crystal	space group	method	remark	energy of mixing from Sr3PbO and Ca3PbO in the Pm-3m structure [meV/atom]
Sr2CaPbO	P4/mmm	hybrid DFT (HSE06)	doubtful: it includes the strain energy of another functional's geometry	15.52
SrCa2PbO	P4/mmm	PW91	doubtful: it includes the strain energy of another functional's geometry	21.44